At the r²SCAN level, tetragonal AuCa₅Zn₂ (001) [#140] (terminated by 2 Ca, with CaZn₂ beneath) shows a work function of 2.8 eV.

At the r²SCAN level, the (10-11) surface of Nb2AlC MAX phase [P63/mmc] (ending in Al over Nb) shows a work function of 4.1 eV.

According to r²SCAN, trigonal BaIrO₆Rh (0001) [#149] (terminated by half a layer of Ba, with 3 O beneath) has a work function of 3.0 eV.

According to r²SCAN+rVV10, tetragonal Bi₂LaLi (100) [#129] (Bi2LaLi-terminated, with Bi2LaLi beneath) has a work function of 3.9 eV.